Task: estimate the r2SCAN result for in-plane Ir-vacancy migration at the Σ3(112)[1-10] symmetric tilt GB in IrAl (CsCl type) (remark: not checked against measurements).
Answer: migration barrier in the easiest direction minus the bulk's, plus the segregation energy -0.59 eV

Task: estimate the PBEsol result for diffusion of the pair of substitutional Sn and a vacancy on Si sites along the (114)[1-10] symmetric tilt grain boundary in C11b MoSi2 (remark: not checked against measurements; may be too low, as the bulk's cell is small).
Answer: migration barrier in the easiest direction minus the bulk's, plus the segregation energy -1.51 eV